DFT results

- monoclinic HfO2 in P21/c, Sn on Hf's site next to W on Hf's site, charge 0, spin 1, about C1 symmetry, nucleus: Hf with 7 O at 2.05 to 2.25 Å, 3.42 Å from the atom with the most spin: DD-PBE0 on HSE06 geometries (remark: hardly checked against measurements for such a metal; the isotropic part lacks core polarization) isotropic ¹⁷⁷Hf hyperfine coupling a 8.26 MHz, axial ¹⁷⁷Hf hyperfine coupling b (A∥ = a + 2b) 0.28 MHz